At the PBE level, the Ca₂N(11-20) surface in R-3m (8.9-Å-thick slab) shows a surface energy per unit area of 1.0 J m-2.
At the HSEsol level, a neutral As vacancy defect (site 2 of 6) in ordered Ga₀.₅Al₀.₅As in P3m1 (48-site supercell) (remark: doubtful) shows a net spin magnetisation per cell of 0.500 Bohr magnetons and a maximum atom-resolved spin moment of 0.039 Bohr magnetons.